Computed values

## cubic La-Rh compound La4Rh3 (#220), neutral rhodium self-interstitial (Rh_i), supercell of 28 atoms
r2SCAN+SOC results
remark: doubtful: the average over energy may be far from the value at the Fermi level itself, and can even change the other way
density of states within about 0.4 eV of the Fermi level: 0.567 states/eV per atom

## tetragonal titanium gallium antimonide Ti5GaSb2 (#140), (101) face, 4.6 Å thick
hybrid DFT (HSE06) results
remark: doubtful: it includes the strain energy of another functional's geometry
surface energy: 1.60 J/m²

## NiPtBi2 (P-3m1)
DFT (r2SCAN) results
density of states within about 0.2 eV of the Fermi level: 0.534 states/eV per atom
mean Fermi velocity: 7.564 10⁵ m/s

## tetragonal Fe-Co-Pd-Ni compound Fe7Co5PdNi (#99)
BLYP results
density of states within about 0.4 eV of the Fermi level: 0.973 states/eV per atom
spin polarisation near the Fermi level: -65.31 %
largest spin moment on one atom: 2.752 μB

## Hf6PtBi (Pm-3)
N12-SX results
density of states within about 0.4 eV of the Fermi level: 0.589 states/eV per atom

## rhombohedral Ir-Cu-Al compound Ir2CuAl4 (#166)
DFT (r2SCAN) results
volume: 14.6 Å³ per atom

## hollandite-type MnO2
DFT (r2SCAN) results
remark: not the ground state
net moment: 1.00 μB per atom

## tetragonal Pd-Au-Bi compound Pd12AuBi3 (#123), platinum-on-palladium substitution (Pt_Pd) (site 2 of 5), 1-in-24 replacement
AM05 results
density of states within about 0.4 eV of the Fermi level: 0.533 states/eV per atom

## monoclinic SbP5 (#11)
r2SCAN+SOC results
remark: doubtful: it includes the strain energy of another functional's geometry
energy of formation: 0.10 eV per atom

## rutile-type ZrO2 (P42/mnm)
hybrid DFT (HSE06) results
theoretical band gap: 5.26 eV
experiment: ZrO2 (phase not stated): band gap = 5.8 eV (indirect)

## monoclinic Na2In2SiS6 (#9), aluminum-on-silicon substitution (Al_Si), 1-in-4 replacement
hybrid DFT (HSE06) results
lattice constant a: 12.15 Å
lattice constant b: 7.983 Å
lattice constant c: 12.37 Å
mean distance from the doped site to its 4 nearest neighbours: 2.234 Å
change in volume per atom: 0.241 %

## Sc2FeAu (P4/mmm), neutral Fe vacancy, 32-atom cell
DFT (r2SCAN) results
mean outward shift of the defect site's first shell of neighbours: -0.025 Å
largest shift of a host atom: 0.049 Å

## tetragonal BaZn2AsSb (#129), (100) face, 7.3 Å thick
r2SCAN+SOC results
density of states within about 0.2 eV of the Fermi level: 0.380 states/eV per atom

## tetragonal BaHgAsF (#129), (100) face, 8.9 Å thick
SevenNet-0 (machine-learned potential) results
surface energy: 0.31 J/m²

## tetragonal Ti-Ta-Co compound Ti4TaCo5 (#123)
PET-OMat-S (machine-learned potential) results
bulk modulus: 159 GPa

## tetragonal titanium platinum phosphide TiPt5P (#123), neutral vacancy on the titanium sublattice (V_Ti), supercell of 28 atoms
DFT-PBEsol results
remark: doubtful
density of states within about 0.4 eV of the Fermi level: 0.327 states/eV per atom

## orthorhombic hafnium niobium titanium oxide HfNbTi2O8 (#21), neutral vacancy on the oxygen sublattice (V_O) (next to 1 Hf, 1 Nb and 1 Ti), 36-atom cell, chemical potentials of the pure elements
hybrid DFT (HSE06) results
remark: doubtful: it includes the strain energy of another functional's geometry
defect formation energy: 5.66 eV

## tetragonal HoSF (#129), (100) face, 7.5 Å thick
SevenNet-0 (machine-learned potential) results
surface energy: 0.65 J/m²

## orthorhombic CoPS (#31), neutral vacancy on the phosphorus sublattice (V_P), 24-atom cell, chemical potentials of the pure elements
r2SCAN+rVV10 results
defect formation energy: 3.48 eV

## rhombohedral Ba-Cu compound BaCu (#166)
DFT (r2SCAN) results
remark: doubtful: the average over energy may be far from the value at the Fermi level itself, and can even change the other way
density of states within about 0.4 eV of the Fermi level: 0.767 states/eV per atom

## triclinic SrBiNO5 (#1), tin-on-bismuth substitution (Sn_Bi), 1-in-4 replacement
vdW-DF2 results
net spin moment of the cell: 1 μB
largest spin moment on one atom: 0.284 μB

## Sc4Rh2NiGa (R-3m), (10-10) surface, 6.5 Å film
DFT-PBEsol results
density of states within about 0.2 eV of the Fermi level: 0.773 states/eV per atom

## rhombohedral lithium osmium fluoride LiOsF6 (#148), (10-10) face, 4.6 Å thick
DFT-PBEsol results
surface energy: 0.15 J/m²

## monoclinic Al3GaTeSe3 (#8)
r2SCAN+D3(BJ) results
remark: doubtful
mean electron mass: 0.41 electron masses